{"compound": "MnH2Cl2", "space_group": "C2/m", "method": "r2SCAN+U+rVV10", "formation energy [eV per atom]": -0.97}
{"compound": "MnNi3", "space_group": "I4/mmm", "method": "r²SCAN", "formation energy [eV per atom]": -0.13}
{"compound": "Ba2Zn2SnSi", "space_group": "#187", "method": "r²SCAN", "formation energy [eV per atom]": -0.53}
{"compound": "PaCu4Al2", "space_group": "#139", "method": "r²SCAN", "formation energy [eV per atom]": -0.24}
{"compound": "YNi2GeSi", "space_group": "#107", "method": "r²SCAN", "formation energy [eV per atom]": -0.80}
{"compound": "KAgUSe3", "space_group": "#63", "method": "r2SCAN+rVV10", "formation energy [eV per atom]": -1.27}
{"compound": "HfNbN2", "space_group": "#57", "method": "r²SCAN", "formation energy [eV per atom]": -1.57}
{"compound": "La2Pd3AgSb4", "space_group": "#115", "method": "r²SCAN", "formation energy [eV per atom]": -0.85}
{"compound": "MgTa2Ir3", "space_group": "#123", "method": "r²SCAN", "formation energy [eV per atom]": -0.61}
{"compound": "KYCdCl6", "space_group": "#163", "method": "r2SCAN+rVV10", "formation energy [eV per atom]": -2.20}
{"compound": "ordered Hf0.5Zr0.5Pt3", "space_group": "#123", "method": "r²SCAN", "formation energy [eV per atom]": -1.12}
{"compound": "Y2Pd3Zn", "space_group": "#194", "method": "r²SCAN", "formation energy [eV per atom]": -0.80}
{"compound": "Ti2Ru3Ga", "space_group": "#164", "method": "r²SCAN", "formation energy [eV per atom]": -0.75}
{"compound": "TmNi2Al3", "space_group": "P6/mmm", "method": "r²SCAN", "formation energy [eV per atom]": -0.70}
{"compound": "Rb2FeSe3", "space_group": "#63", "method": "r2SCAN+rVV10", "formation energy [eV per atom]": -0.92}
{"compound": "Zr5AgBi3", "space_group": "#193", "method": "r²SCAN", "formation energy [eV per atom]": -0.43}
{"compound": "NH4SCN", "space_group": "#14", "measured": "formation enthalpy = -20 kcal/mol, or -0.108 eV/atom (thiocyanate, single crystal)", "method": "r2SCAN+rVV10", "formation energy [eV per atom]": -0.22}
{"compound": "C8H15NO2", "space_group": "P-1", "method": "r2SCAN+rVV10", "formation energy [eV per atom]": -0.33}
{"compound": "Ba4Pd3Cu", "space_group": "#25", "method": "r²SCAN", "formation energy [eV per atom]": -0.45}
{"compound": "NH4LiBeF4", "space_group": "#33", "method": "r²SCAN", "formation energy [eV per atom]": -2.07}
{"compound": "Ba6In2P", "space_group": "#14", "method": "r²SCAN", "formation energy [eV per atom]": -0.58}
{"compound": "ThMoTe2O9", "space_group": "C2/c", "method": "r²SCAN", "formation energy [eV per atom]": -2.13}
{"compound": "Ba5Ga5Pb", "space_group": "#187", "method": "r²SCAN", "formation energy [eV per atom]": -0.60}
{"compound": "GeV4Se8", "space_group": "Imm2", "method": "r²SCAN", "formation energy [eV per atom]": -0.84}